{"formula": "Ta2O5 (tantalum(V) oxide)", "sg": "No. 12", "xc": "hybrid DFT (HSE06)", "calculated band-gap energy [eV]": 3.82, "experimental value": "Ta2O5 (phase not stated): band gap = 4.0 eV (approximate)"}
{"formula": "lithium platinum silicide Li4Pt3Si", "sg": "No. 155", "xc": "hybrid DFT (HSE06)", "calculated band-gap energy [eV]": 0.00}
{"formula": "C8H10Br2Cl4N6O2Pd", "sg": "No. 2", "xc": "r2SCAN+rVV10", "calculated band-gap energy [eV]": 2.20}
{"formula": "sodium silver zirconium selenide Na3AgZr2Se6", "sg": "No. 12", "xc": "hybrid DFT (HSE06)", "calculated band-gap energy [eV]": 1.74}
{"formula": "C2H12F6N6Zr", "sg": "No. 2", "xc": "hybrid DFT (HSE06)", "calculated band-gap energy [eV]": 6.57}
{"formula": "potassium thallium oxide K2Tl4O7", "sg": "No. 162", "xc": "hybrid DFT (HSE06)", "calculated band-gap energy [eV]": 1.17}
{"formula": "BaInSb", "sg": "Cm", "xc": "hybrid DFT (HSE06)", "calculated band-gap energy [eV]": 0.53}
{"formula": "cesium barium nickel fluoride Cs3BaNi2F9", "sg": "No. 164", "xc": "hybrid DFT (HSE06)", "calculated band-gap energy [eV]": 6.40}
{"formula": "CrAsSe3", "sg": "No. 62", "xc": "hybrid DFT (HSE06)", "calculated band-gap energy [eV]": 1.07}
{"formula": "NaLiGeF6", "sg": "No. 149", "xc": "hybrid DFT (HSE06)", "calculated band-gap energy [eV]": 8.89}
{"formula": "MnNi2Rh5", "sg": "I4/mmm", "xc": "DFT (r2SCAN)", "calculated band-gap energy [eV]": 0.00}
{"formula": "Cd2SnSiP4", "sg": "No. 82", "xc": "GW (G0W0@r2SCAN)", "calculated band-gap energy [eV]": 1.96}
{"formula": "C7H6S4", "sg": "No. 14", "xc": "hybrid DFT (HSE06)", "calculated band-gap energy [eV]": 2.59}
{"formula": "C6H5O3N", "sg": "No. 4", "xc": "hybrid DFT (HSE06)", "calculated band-gap energy [eV]": 3.70}
{"formula": "Zr2Co2Ni", "sg": "C2/c", "xc": "DFT (r2SCAN)", "calculated band-gap energy [eV]": 0.00}
{"formula": "rubidium sodium gold hydride RbNaAuH3", "sg": "No. 194", "xc": "hybrid DFT (HSE06)", "calculated band-gap energy [eV]": 2.81}
{"formula": "cesium magnesium plutonium selenide Cs2MgPu2Se6", "sg": "No. 12", "xc": "r2SCAN+rVV10", "calculated band-gap energy [eV]": 0.49}
{"formula": "Mg6In12Sn intermetallic", "sg": "No. 166", "xc": "DFT (r2SCAN)", "calculated band-gap energy [eV]": 0.00}
{"formula": "BiCrSbO6", "sg": "No. 102", "xc": "hybrid DFT (HSE06)", "calculated band-gap energy [eV]": 0.83}
{"formula": "MgRhAgIn intermetallic", "sg": "No. 216", "xc": "DFT (r2SCAN)", "calculated band-gap energy [eV]": 0.00}
{"formula": "strontium gadolinium oxide SrGd2O4", "sg": "No. 227", "xc": "hybrid DFT (HSE06)", "calculated band-gap energy [eV]": 4.88}
{"formula": "Cs2Ac2NpSe6", "sg": "C2/m", "xc": "hybrid DFT (HSE06)", "calculated band-gap energy [eV]": 2.49}
{"formula": "ScSnO2F", "sg": "P4mm", "xc": "hybrid DFT (HSE06)", "calculated band-gap energy [eV]": 3.00}
{"formula": "lutetium manganese fluoride LuMnF5", "sg": "No. 15", "xc": "hybrid DFT (HSE06)", "calculated band-gap energy [eV]": 5.40}